With HISS, we obtain for N on O's site with added H near the interface of amorphous Al2O3 on amorphous In3GaZn2O8 (6.9 Å into the amorphous In3GaZn2O8 from interface 1) (remark: one site in one model; a metastable level in HSE06; includes a wider rearrangement of the stack; the same calculation in HSE06 missed its lab check) an Et − Ev (+4/+3), a-In₃GaZn₂O₈ of 2.03 eV.
Calculations on N-on-O substitutional defect near the amorphous HfO₂/amorphous In₃GaZn₂O₈ heterointerface (z = 2.6 Å into a-In₃GaZn₂O₈ (z = 0 at interface 1), bonding neighbors: 3 In, 1 Zn) with TASK (remark: one site in one model; a metastable level in HSE06; the glass itself may hold the carrier; the same calculation in HSE06 missed its lab check) yield an Et − Ev (0/-1), a-In₃GaZn₂O₈ of 0.52 eV.